Computed values

InLaTe₂ (space group R3̄m)
functional: r2SCAN+rVV10
electric field gradient Vzz at La: 0.41 ×10²¹ V/m²
asymmetry parameter η of the La EFG tensor: 0.00
absolute value of the nuclear quadrupole coupling constant of lanthanum: 2.03 MHz
highest NQR transition frequency for La: 0.436 MHz
electric field gradient Vzz at In: -0.46 ×10²¹ V/m²
asymmetry parameter η of the In EFG tensor: 0.00

C₈H₈Cl₂N₄Zn (space group Ccce)
functional: r2SCAN+rVV10
electric field gradient Vzz at Zn: 0.71 ×10²¹ V/m²
asymmetry parameter η of the Zn EFG tensor: 0.12
absolute value of the nuclear quadrupole coupling constant of zinc: 2.09 MHz
highest NQR transition frequency for Zn: 0.625 MHz
electric field gradient Vzz at N: -8.18 ×10²¹ V/m²
asymmetry parameter η of the N EFG tensor: 0.48